Calculated properties

Task: estimate the r2SCAN shifted to the HSE06 gap result for SnGe2O6 (C2/c).
Answer: zero-frequency electronic refractive index 1.76, ion-clamped dielectric constant 3.09, n(589 nm) 1.78, birefringence Δn at long wavelengths 0.023, birefringence (λ = 589 nm) 0.024 and Abbe value 41

Task: estimate the r2SCAN+rVV10 shifted to the HSE06 gap result for RbCd2ScBr8 (C2/m).
Answer: zero-frequency electronic refractive index 1.87, ion-clamped dielectric constant 3.51, n(589 nm) 1.93, birefringence Δn at long wavelengths 0.052, birefringence (λ = 589 nm) 0.054 and Abbe value 21

Q: What does r2SCAN+rVV10 shifted to the HSE06 gap give for C6H8Cl2F3N3 (Cmcm)?
A: The zero-frequency electronic refractive index is 1.74, the ion-clamped dielectric constant is 3.01, the n(589 nm) is 1.78, the birefringence Δn at long wavelengths is 0.249, the birefringence (λ = 589 nm) is 0.289 and the Abbe value is 24.

Q: What does r2SCAN+rVV10 shifted to the HSE06 gap give for KTl2BSe3 (P21/m)?
A: The zero-frequency electronic refractive index is 2.68, the ion-clamped dielectric constant is 7.20, the n(589 nm) is 3.15, the birefringence Δn at long wavelengths is 0.373, the birefringence (λ = 589 nm) is 0.797 and the direct absorption edge (α = 1 μm⁻¹) is 2.06 eV.

Q: What does r2SCAN shifted to the HSE06 gap give for LiMnO4 (Cmcm)?
A: The zero-frequency electronic refractive index is 2.30, the ion-clamped dielectric constant is 5.31, the n(589 nm) is 2.53, the birefringence Δn at long wavelengths is 0.036, the birefringence (λ = 589 nm) is 0.076 and the direct absorption edge (α = 1 μm⁻¹) is 2.71 eV.

Task: estimate the r2SCAN shifted to the HSE06 gap result for silver(I) phosphate (I-42m).
Answer: zero-frequency electronic refractive index 1.91, ion-clamped dielectric constant 3.65, n(589 nm) 1.99, birefringence Δn at long wavelengths 0.004, birefringence (λ = 589 nm) 0.012 and direct absorption edge (α = 1 μm⁻¹) 2.39 eV
As measured, Ag3PO4 (cubic H2_1, P-43n) has a refractive index of 1.975 (at 589 nm).

Q: What does r2SCAN+U shifted to the HSE06 gap give for K2MnU3O11 (R-3c)?
A: The zero-frequency electronic refractive index is 2.12, the ion-clamped dielectric constant is 4.50, the n(589 nm) is 2.22, the birefringence Δn at long wavelengths is 0.033, the birefringence (λ = 589 nm) is 0.016 and the Abbe value is 14.

Task: estimate the r2SCAN shifted to the HSE06 gap result for Ca2RuH6 (Fm-3m).
Answer: zero-frequency electronic refractive index 2.07, ion-clamped dielectric constant 4.29, n(589 nm) 2.13, Abbe value 27, direct absorption edge (α = 1 μm⁻¹) 4.52 eV and calculated E_onset − E_g 0.62 eV

Q: What does r2SCAN+rVV10 shifted to the HSE06 gap give for SrIn2Te2Se2 (Cccm)?
A: The zero-frequency electronic refractive index is 2.65, the ion-clamped dielectric constant is 7.00, the n(589 nm) is 2.95, the birefringence Δn at long wavelengths is 0.360, the birefringence (λ = 589 nm) is 0.513 and the direct absorption edge (α = 1 μm⁻¹) is 2.69 eV.

Q: What does r2SCAN+rVV10 shifted to the HSE06 gap give for K3Bi2TiTe6 (C2/m)?
A: The zero-frequency electronic refractive index is 2.97, the ion-clamped dielectric constant is 8.81, the n(589 nm) is 3.24, the birefringence Δn at long wavelengths is 0.575, the birefringence (λ = 589 nm) is 0.719 and the direct absorption edge (α = 1 μm⁻¹) is 1.64 eV.

Q: What does r2SCAN+rVV10 shifted to the HSE06 gap give for C12H32CuF2N4O4 (P-1)?
A: The zero-frequency electronic refractive index is 1.57, the ion-clamped dielectric constant is 2.47, the n(589 nm) is 1.59, the birefringence Δn at long wavelengths is 0.034, the birefringence (λ = 589 nm) is 0.040 and the Abbe value is 62.

Q: What does r2SCAN+rVV10 shifted to the HSE06 gap give for Tl2ScPuSe4 (P2/m)?
A: The zero-frequency electronic refractive index is 2.80, the ion-clamped dielectric constant is 7.83, the n(589 nm) is 2.88, the birefringence Δn at long wavelengths is 0.027, the birefringence (λ = 589 nm) is 0.681 and the direct absorption edge (α = 1 μm⁻¹) is 1.98 eV.

Q: What does r2SCAN+U shifted to the HSE06 gap give for RbFeSbF6 (P1)?
A: The zero-frequency electronic refractive index is 1.58, the ion-clamped dielectric constant is 2.49, the n(589 nm) is 1.60, the birefringence Δn at long wavelengths is 0.075, the birefringence (λ = 589 nm) is 0.082 and the Abbe value is 37.

Task: estimate the r2SCAN+U+rVV10 shifted to the HSE06 gap result for InCrSbF6 (P1).
Answer: zero-frequency electronic refractive index 1.81, ion-clamped dielectric constant 3.26, n(589 nm) 1.86, birefringence Δn at long wavelengths 0.102, birefringence (λ = 589 nm) 0.132 and Abbe value 19

Task: estimate the r2SCAN+U shifted to the HSE06 gap result for RbW2MoO8 (P-3m1).
Answer: zero-frequency electronic refractive index 1.94, ion-clamped dielectric constant 3.75, n(589 nm) 2.03, birefringence Δn at long wavelengths 0.004, birefringence (λ = 589 nm) 0.027 and Abbe value 11

Task: estimate the r2SCAN shifted to the HSE06 gap result for Sr2ZnRhO6 (I4/m).
Answer: zero-frequency electronic refractive index 3.07, ion-clamped dielectric constant 9.42, n(589 nm) 1.93, birefringence Δn at long wavelengths 0.048, birefringence (λ = 589 nm) 0.091 and direct absorption edge (α = 1 μm⁻¹) 1.46 eV

Task: estimate the r2SCAN+U shifted to the HSE06 gap result for YInMo2O8 (P-3m1).
Answer: zero-frequency electronic refractive index 1.93, ion-clamped dielectric constant 3.74, n(589 nm) 2.00, birefringence Δn at long wavelengths 0.028, birefringence (λ = 589 nm) 0.020 and Abbe value 21

Q: What does r2SCAN+U shifted to the HSE06 gap give for Li2TlCrF6 (C2/c)?
A: The zero-frequency electronic refractive index is 1.62, the ion-clamped dielectric constant is 2.63, the n(589 nm) is 1.64, the birefringence Δn at long wavelengths is 0.056, the birefringence (λ = 589 nm) is 0.065 and the Abbe value is 41.

Q: What does r2SCAN shifted to the HSE06 gap give for K4OF2 (Pbam)?
A: The zero-frequency electronic refractive index is 1.53, the ion-clamped dielectric constant is 2.34, the n(589 nm) is 1.56, the birefringence Δn at long wavelengths is 0.022, the birefringence (λ = 589 nm) is 0.029 and the Abbe value is 21.

Task: estimate the r2SCAN+rVV10 shifted to the HSE06 gap result for Li3VS4 (P-43m).
Answer: zero-frequency electronic refractive index 2.02, ion-clamped dielectric constant 4.06, n(589 nm) 2.15, Abbe value 9.3, direct absorption edge (α = 1 μm⁻¹) 3.47 eV and calculated E_onset − E_g 0.49 eV

Task: estimate the r2SCAN shifted to the HSE06 gap result for Tb3CuGeSe7 (P63).
Answer: zero-frequency electronic refractive index 2.82, ion-clamped dielectric constant 7.98, n(589 nm) 3.12, birefringence Δn at long wavelengths 0.044, birefringence (λ = 589 nm) 0.095 and direct absorption edge (α = 1 μm⁻¹) 2.38 eV

Q: What does r2SCAN shifted to the HSE06 gap give for TlSr2NbO6 (P21/c)?
A: The zero-frequency electronic refractive index is 2.14, the ion-clamped dielectric constant is 4.58, the n(589 nm) is 2.21, the birefringence Δn at long wavelengths is 0.010, the birefringence (λ = 589 nm) is 0.012 and the Abbe value is 21.

Task: estimate the r2SCAN shifted to the HSE06 gap + SOC result for AgBi(SO4)2 (R-3).
Answer: zero-frequency electronic refractive index 1.87, ion-clamped dielectric constant 3.49, n(589 nm) 1.91, birefringence Δn at long wavelengths 0.021, birefringence (λ = 589 nm) 0.024 and Abbe value 32

Q: What does r2SCAN+rVV10 shifted to the HSE06 gap give for ScPSe3S (P-1)?
A: The zero-frequency electronic refractive index is 2.61, the ion-clamped dielectric constant is 6.80, the n(589 nm) is 2.87, the birefringence Δn at long wavelengths is 0.295, the birefringence (λ = 589 nm) is 0.446 and the direct absorption edge (α = 1 μm⁻¹) is 2.25 eV.

Q: What does r2SCAN shifted to the HSE06 gap + SOC give for scheelite-type sodium bismuth double tungstate (I-4)?
A: The zero-frequency electronic refractive index is 2.18, the ion-clamped dielectric constant is 4.73, the n(589 nm) is 2.25, the birefringence Δn at long wavelengths is 0.071, the birefringence (λ = 589 nm) is 0.087 and the Abbe value is 21.

Task: estimate the r2SCAN shifted to the HSE06 gap result for BaAg2CuF6 (P21/c).
Answer: zero-frequency electronic refractive index 1.61, ion-clamped dielectric constant 2.59, n(589 nm) 1.63, birefringence Δn at long wavelengths 0.039, birefringence (λ = 589 nm) 0.044 and Abbe value 46

Q: What does r2SCAN+U shifted to the HSE06 gap give for Y2BiFeO7 (Imma)?
A: The zero-frequency electronic refractive index is 2.21, the ion-clamped dielectric constant is 4.90, the n(589 nm) is 2.39, the birefringence Δn at long wavelengths is 0.182, the birefringence (λ = 589 nm) is 0.220 and the direct absorption edge (α = 1 μm⁻¹) is 2.47 eV.

Q: What does r2SCAN shifted to the HSE06 gap give for LaGd3S6 (P21/m)?
A: The zero-frequency electronic refractive index is 2.51, the ion-clamped dielectric constant is 6.29, the n(589 nm) is 2.69, the birefringence Δn at long wavelengths is 0.027, the birefringence (λ = 589 nm) is 0.033 and the direct absorption edge (α = 1 μm⁻¹) is 2.56 eV.

Task: estimate the r2SCAN shifted to the HSE06 gap result for Li3LaSb2 (P-3m1).
Answer: zero-frequency electronic refractive index 3.55, ion-clamped dielectric constant 12.6, n(589 nm) 3.90, birefringence Δn at long wavelengths 0.040, birefringence (λ = 589 nm) 0.760 and direct absorption edge (α = 1 μm⁻¹) 1.15 eV

Task: estimate the r2SCAN+U shifted to the HSE06 gap result for CoGaTeO6 (C2/c).
Answer: zero-frequency electronic refractive index 2.24, ion-clamped dielectric constant 5.02, n(589 nm) 2.52, birefringence Δn at long wavelengths 0.046, birefringence (λ = 589 nm) 0.129 and direct absorption edge (α = 1 μm⁻¹) 2.40 eV

Task: estimate the r2SCAN shifted to the HSE06 gap result for Mg3ZnO4 (P-43m).
Answer: zero-frequency electronic refractive index 1.71, ion-clamped dielectric constant 2.92, n(589 nm) 1.74, Abbe value 35, direct absorption edge (α = 1 μm⁻¹) 4.46 eV and calculated E_onset − E_g 0.00 eV

Q: What does r2SCAN shifted to the HSE06 gap give for Sb2O2Se (I4/mmm)?
A: The zero-frequency electronic refractive index is 3.66, the ion-clamped dielectric constant is 13.4, the n(589 nm) is 4.34, the birefringence Δn at long wavelengths is 0.603, the birefringence (λ = 589 nm) is 0.854 and the direct absorption edge (α = 1 μm⁻¹) is 1.55 eV.